Calculated properties

Within r²SCAN, Si on Al's site at the Al core of the 30° Shockley partial in AlAs (F-43m) (Burgers vector 1/6⟨112⟩, line along ⟨110⟩, glide plane (111), core structure: glide set, with its core atoms paired along the line, one defect per 16.1 Å of line) is found to have a distance from Si to its nearest atom (at the core, charge +1) of 2.37 Å, a Löwdin charge of Si (at the core, charge +1) of 0.21 e, a distance of its best site from the core's centre (charge +1) of 0.6 Å and an excess Voronoi volume of its best site in the clean core (charge +1) of 1.9 %.